First-principles data

[PBEsol] WTiTa2N2 in P21/m: heat of formation = -0.91 eV/atom
[PBEsol] ordered HgS0.25Se0.25Te0.5 in I-4: heat of formation = -0.19 eV/atom